Simulation summary

Task: estimate the the study of doping limits (r²SCAN, against HSE06's band edges) result for Cu2BeSiTe4 (No. 121).
Answer: n-type doping limit below the conduction-band bottom 0.694 eV and p-type doping limit above the valence-band top -0.25 eV

Task: estimate the the study of doping limits (r²SCAN, against HSE06's band edges) result for chalcopyrite-type ZnGeP2.
Answer: n-type doping limit below the conduction-band bottom 0.23 eV, p-type doping limit above the valence-band top -0.15 eV and higher doping limit 0.23 eV

Q: What does the study of doping limits (r²SCAN+rVV10, against HSE06's band edges) give for ordered InSb0.25P0.75 (No. 38)?
A: The n-type doping limit below the conduction-band bottom is -0.92 eV, the p-type doping limit above the valence-band top is -0.71 eV and the lower doping limit is -0.92 eV.

Q: What does the study of doping limits (r²SCAN, against HSE06's band edges) give for Cu2ZnSiTe2Se2 (No. 5)?
A: The n-type doping limit below the conduction-band bottom is 0.95 eV and the p-type doping limit above the valence-band top is -0.09 eV.